Simulation summary

CaCu2P2 (I4/mmm) by r2SCAN -> α_sol (flat surface) 58 %, LSPR quality factor −ε′/ε″ (λ = 633 nm) 0.00, R(633 nm) 44 %, VLT of a 10 nm film 32 %
Ba3Au2Bi2 (R3m) by r²SCAN+rVV10 -> density 7.85 g/cc, energy relative to competing phases 131 meV/atom, cohesive energy E_c 3.63 eV per atom, DOS at the Fermi level 0.09 per eV per atom
NaYS2 (R-3m) by r2SCAN -> ε_∞ 4.78
Ga(NH2)F2 (Amm2) by r²SCAN+rVV10 -> heat of formation -1.58 eV per atom
Na2Li3Cu2Ge2 (P-3m1) by PBE -> volume per atom 17.4 Å³/atom
CsLiWO4 (P63), without spin polarization by r2SCAN -> density 4.55 g/cc, cohesive energy E_c 5.50 eV per atom
ZrCuGe (P4/nmm) by r2SCAN -> volume per atom 16.3 Å³/atom
Ca3YbN (R3m) by r2SCAN -> total magnetic moment per atom 0.00 μB/atom
LiZrSiAs (P4/nmm) by linear response in PBEsol -> λ 0.19
cubic Laves phase NbBe2 by PBEsol, at 300 K with vibrations -> finite-temperature volume V at 300 K (DFT-PBEsol, vibrations included) 11.48 Å³/atom
HfZrB2 (Amm2) by PBEsol with the coupling to phonons -> linear specific heat coefficient 9.49 mJ/(mol K²)
Pt7Zn (Fm-3m) by anisotropic Eliashberg theory in r²SCAN -> Tc within anisotropic Migdal-Eliashberg theory at the r2SCAN level 0.9 K